| crystal | space group | functional | result |
|---|---|---|---|
| N6Zn | C2, monoclinic | PET-OMat-S (machine-learned potential) | VRH shear modulus G 5.84 GPa; modulus of elasticity (Hill average) 15.45 GPa; isotropic Poisson ratio (VRH) 0.324 |
| LiNbO3-type ZnGeO3 | R3c | SevenNet-l3i5+D3(BJ) (machine-learned potential) | VRH shear modulus G 94.86 GPa; modulus of elasticity (Hill average) 246.1 GPa; single-crystal elastic constant C11 371.7 GPa; single-crystal elastic constant C12 170.1 GPa; single-crystal elastic constant C13 118.3 GPa; single-crystal elastic constant C33 289.5 GPa |
| Ca2SrZn3 | P4/mmm, tetragonal | MACE-MPA-0 (machine-learned potential) | VRH shear modulus G 18.93 GPa; modulus of elasticity (Hill average) 46.04 GPa; single-crystal elastic constant C11 49.66 GPa; single-crystal elastic constant C12 15.86 GPa; single-crystal elastic constant C13 16.36 GPa; single-crystal elastic constant C33 46.56 GPa |
| GaRhZn2 | P21/m, monoclinic | PET-OMAD-S (machine-learned potential) | VRH shear modulus G 45.62 GPa; modulus of elasticity (Hill average) 122.9 GPa; isotropic Poisson ratio (VRH) 0.346; polycrystalline P-wave velocity 4.605 km/s; speed of sound (shear waves, polycrystal) 2.232 km/s; θD from the mean sound velocity 311.7 K |
| AlNi2Si3TaTi | Pmm2, orthorhombic | MACE-MPA-0 (machine-learned potential) | VRH shear modulus G 68.82 GPa; modulus of elasticity (Hill average) 181.0 GPa; maximum phonon frequency at Γ (simulation cell) 350.8 cm⁻¹; isotropic Poisson ratio (VRH) 0.315; polycrystalline P-wave velocity 6.035 km/s; speed of sound (shear waves, polycrystal) 3.136 km/s |
| MgPt8 | I4/mmm, tetragonal | PET-OMAD-S (machine-learned potential) | VRH shear modulus G 79.18 GPa; modulus of elasticity (Hill average) 214.1 GPa; single-crystal elastic constant C11 363.5 GPa; single-crystal elastic constant C12 158.7 GPa; single-crystal elastic constant C13 204.2 GPa; single-crystal elastic constant C33 308.8 GPa |
| Ba3Hf2O9Y | P-3m1, trigonal | MACE-MPA-0 (machine-learned potential) | VRH shear modulus G 56.55 GPa; modulus of elasticity (Hill average) 146.6 GPa; single-crystal elastic constant C11 195.1 GPa; single-crystal elastic constant C12 80.52 GPa; single-crystal elastic constant C13 84.21 GPa; single-crystal elastic constant C33 193.1 GPa |
| Ca4O6Ru | R-3c, rhombohedral | SevenNet-l3i5 (machine-learned potential) | VRH shear modulus G 42.50 GPa; modulus of elasticity (Hill average) 112.7 GPa; single-crystal elastic constant C11 141.9 GPa; single-crystal elastic constant C12 80.89 GPa; single-crystal elastic constant C13 75.76 GPa; single-crystal elastic constant C33 245.0 GPa |
| Al2S2Se | Cc, monoclinic | PET-MAD-S 1.6 (machine-learned potential) | VRH shear modulus G 23.21 GPa; modulus of elasticity (Hill average) 56.94 GPa; maximum phonon frequency at Γ (simulation cell) 498.5 cm⁻¹; energy relative to the composition-weighted average of Al2S3 and Al2Se3 in their Imm2 forms 4.232 meV atom⁻¹; isotropic Poisson ratio (VRH) 0.227; polycrystalline P-wave velocity 4.811 km/s |
| AlLa2Pd6 | R-3m, rhombohedral | PET-OMat-S (machine-learned potential) | VRH shear modulus G 37.59 GPa; modulus of elasticity (Hill average) 100.7 GPa; single-crystal elastic constant C11 163.2 GPa; single-crystal elastic constant C12 72.69 GPa; single-crystal elastic constant C13 80.17 GPa; single-crystal elastic constant C33 145.3 GPa |
| Ag6P2STe7 | Pm, monoclinic | PET-OMat-S (machine-learned potential) | VRH shear modulus G 11.85 GPa; modulus of elasticity (Hill average) 32.17 GPa; maximum phonon frequency at Γ (simulation cell) 416.9 cm⁻¹; energy relative to the composition-weighted average of Ag3PS4 and Ag3PTe4 in their Pmn21 forms 6.806 meV atom⁻¹; isotropic Poisson ratio (VRH) 0.357; polycrystalline P-wave velocity 3.066 km/s |
| Ge3NbSiTi | C2, monoclinic | PET-OMat-S (machine-learned potential) | VRH shear modulus G 89.69 GPa; modulus of elasticity (Hill average) 218.7 GPa; isotropic Poisson ratio (VRH) 0.219; polycrystalline P-wave velocity 6.085 km/s; speed of sound (shear waves, polycrystal) 3.650 km/s; θD from the mean sound velocity 478.1 K |
| As2CuMn2O8 | P-1, triclinic | DFT (PBEsol) | VRH shear modulus G 26.41 GPa; modulus of elasticity (Hill average) 70.72 GPa; maximum local spin moment 3.889 μ_B; isotropic Poisson ratio (VRH) 0.339; polycrystalline P-wave velocity 4.842 km/s; speed of sound (shear waves, polycrystal) 2.391 km/s |
| Zn2OSe | I-42d | DFT (PBEsol) | VRH shear modulus G 32.72 GPa; modulus of elasticity (Hill average) 88.20 GPa; single-crystal elastic constant C11 119.2 GPa; single-crystal elastic constant C12 81.50 GPa; single-crystal elastic constant C13 85.85 GPa |
| Cd2HgSSe2 | I-4m2, tetragonal | PET-MAD-S 1.6 (machine-learned potential) | VRH shear modulus G 14.80 GPa; modulus of elasticity (Hill average) 40.54 GPa; single-crystal elastic constant C11 75.82 GPa; single-crystal elastic constant C12 32.91 GPa; single-crystal elastic constant C13 46.39 GPa; single-crystal elastic constant C33 61.63 GPa |
| Co2FeMnNi8 | P-31m, trigonal | MACE-MPA-0 (machine-learned potential) | VRH shear modulus G 80.74 GPa; modulus of elasticity (Hill average) 210.9 GPa; single-crystal elastic constant C11 296.1 GPa; single-crystal elastic constant C12 141.8 GPa; single-crystal elastic constant C13 99.74 GPa; single-crystal elastic constant C33 359.3 GPa |
| Se4Sn5 | P21/c, monoclinic | DFT (PBEsol) | VRH shear modulus G 17.87 GPa; modulus of elasticity (Hill average) 46.31 GPa; isotropic Poisson ratio (VRH) 0.296; polycrystalline P-wave velocity 3.181 km/s; speed of sound (shear waves, polycrystal) 1.714 km/s; θD from the mean sound velocity 188.5 K |
| MoRhZr6 | I4/mmm, tetragonal | PET-OMAD-S (machine-learned potential) | VRH shear modulus G 36.65 GPa; modulus of elasticity (Hill average) 98.24 GPa; single-crystal elastic constant C11 153.0 GPa; single-crystal elastic constant C12 105.0 GPa; single-crystal elastic constant C13 75.56 GPa; single-crystal elastic constant C33 122.8 GPa |
| Pd5V4 | I4/mmm, tetragonal | MACE-MPA-0 (machine-learned potential) | VRH shear modulus G 59.77 GPa; modulus of elasticity (Hill average) 159.2 GPa; single-crystal elastic constant C11 246.3 GPa; single-crystal elastic constant C12 104.2 GPa; single-crystal elastic constant C13 137.6 GPa; single-crystal elastic constant C33 176.8 GPa |
| C3HfSi2 | Imm2, orthorhombic | DFT (PBEsol) | VRH shear modulus G 66.72 GPa; modulus of elasticity (Hill average) 179.3 GPa; isotropic Poisson ratio (VRH) 0.344; polycrystalline P-wave velocity 6.701 km/s; speed of sound (shear waves, polycrystal) 3.272 km/s; θD from the mean sound velocity 477.7 K |
| CoGeMnRh | F-43m, cubic | PET-OMat-S (machine-learned potential) | VRH shear modulus G 65.47 GPa; modulus of elasticity (Hill average) 175.2 GPa; single-crystal elastic constant C11 231.1 GPa; single-crystal elastic constant C12 154.6 GPa; single-crystal elastic constant C44 93.90 GPa; isotropic Poisson ratio (VRH) 0.338 |
| Bi2CsMg2Na | P4mm, tetragonal | PET-MAD-S 1.6+D3(BJ) (machine-learned potential) | VRH shear modulus G 11.19 GPa; modulus of elasticity (Hill average) 28.01 GPa; single-crystal elastic constant C11 49.41 GPa; single-crystal elastic constant C12 1.58 GPa; single-crystal elastic constant C13 11.00 GPa; single-crystal elastic constant C33 26.31 GPa |
| O8Sr6Zr | Fm-3m, cubic | SevenNet-l3i5 (machine-learned potential) | VRH shear modulus G 53.14 GPa; modulus of elasticity (Hill average) 132.6 GPa; single-crystal elastic constant C11 159.2 GPa; single-crystal elastic constant C12 51.82 GPa; single-crystal elastic constant C44 52.76 GPa; isotropic Poisson ratio (VRH) 0.248 |
| Ag2BeI4 | I-42m, tetragonal | SevenNet-0 (machine-learned potential) | VRH shear modulus G 4.72 GPa; modulus of elasticity (Hill average) 12.32 GPa; single-crystal elastic constant C11 13.31 GPa; single-crystal elastic constant C12 6.13 GPa; single-crystal elastic constant C13 10.76 GPa; single-crystal elastic constant C33 20.27 GPa |